Computed values

Ti$_{2}$AlC (0001)/monoclinic HfZrO$_{4}$ (001) [ferroelectric hafnia (100)] junction by r2SCAN+rVV10 (remark: this method failed a lab check: work of separation) → work of separation 3.41 J/m²